Simulation summary

B8 aluminium phosphide / r²SCAN (remark: without LO-TO splitting) / highest Γ-point phonon frequency: 456 cm-1
B2 NbRu (space group Pm-3m) / r²SCAN (remark: without LO-TO splitting) / highest Γ-point phonon frequency: 124 cm-1